{"formula": "C8 Ir1 Nb15", "sg": "Cm, No. 8", "xc": "r2SCAN", "ΔH_f [eV/atom]": -0.53}